formula & symmetry & case & theory & remark & result \\
\hline
Ga$_{3}$P$_{2}$As & Imm2 & - & PBE+D3 & - & calculated bandgap energy 1.1 eV \\
ordered Sn$_{0.5}$Ge$_{0.5}$O$_{2}$ & I4$_{1}$/a & - & PBE0@PBE & - & calculated bandgap energy 3.3 eV \\
IrCoNi$_{2}$Si$_{8}$ & R3m & under 6 GPa pressure & DFT-PBEsol & - & atomic volume 13 Å^3/atom \\
GaBAsSb & R3m & with the lattice vectors of InBAsSb & PET-OMAD-S (machine-learned potential) & without LO-TO splitting & highest phonon wavenumber at q = 0 (without LO–TO splitting) 516 cm-1 \\